DFT results

Q: What does r2SCAN+rVV10 give for MoTa4SSe9 (R3m) (ε_biax = -1.2% in the (0001) plane)?
A: The lattice parameter a is 3.372 Å, the c lattice constant is 96.77 Å, the mass density is 8.170 g/cm³, the avg. NN distance rNN is 2.554 Å, the min. S–1NN distance is 2.463 Å and the maximum first-shell bond length around sulfur is 2.463 Å.

Q: What does r2SCAN+D3(BJ) give for C6H4Br2O2S (Pc)?
A: The lattice parameter a is 3.964 Å, the lattice parameter b is 11.16 Å, the c lattice constant is 9.711 Å, the mass density is 2.456 g/cm³, the avg. NN distance rNN is 1.342 Å and the interaxial angle β in the conventional cell is 109.2 °.